{"compound": "hexagonal lanthanum oxide", "space_group": "P-3m1", "system": "Y–H complex (Y(La)–Hᵢ), charge 0, spin 1/2, about Cs symmetry, nucleus: La with 7 O at 2.36 to 2.76 Å, 4.81 Å from the atom with the most spin, mean of 2 alike", "method": "HSE06", "remark": "this charge is never the stable one; the isotropic part lacks core polarization", "smallest-magnitude principal value of the ¹³⁹La hyperfine tensor [MHz]": 19.5, "¹³⁹La A-tensor principal component (intermediate in magnitude) [MHz]": 19.6, "largest-magnitude principal value of the HFC tensor A(¹³⁹La) [MHz]": 30.5}